Simulation summary

Task: estimate the DFT-LDA result for a neutral gallium vacancy defect (Vac_Ga) (next to 1 Ga and 3 Se) in a sheet of Ga₂SeS (36-atom cell) (remark: doubtful).
Answer: net spin magnetic moment per cell 0.480 Bohr magnetons and max. atomic spin moment m_s 0.041 Bohr magnetons

Task: estimate the PBE+D3 result for the (112̄0) surface plane of SnSiGe₂ (R3m) (6.2 Å film, hydrogen-capped).
Answer: E_vac − E_VBM 4.70 eV

Task: estimate the rSCAN result for w-BN (P6₃mc).
Answer: calculated largest energy gap near the Fermi level 5.764 eV and calculated ε(lowest unoccupied) − ε(highest occupied) 5.764 eV
When BN (hexagonal, P63/mmc) is measured, the band gap is 5.9 eV (direct).

Q: What does PBE+D3(BJ) give for a two-dimensional crystal of HfSSe (Cm) (2 layers)?
A: The cleaving energy is 0.42 J m⁻².